Formula  Theory  Remark  Energy difference ΔE with respect to the P63/m phase [meV/atom]
willemite-II Si$_3$N$_4$  PBEsol  doubtful: it includes the strain energy of another functional's geometry  85.19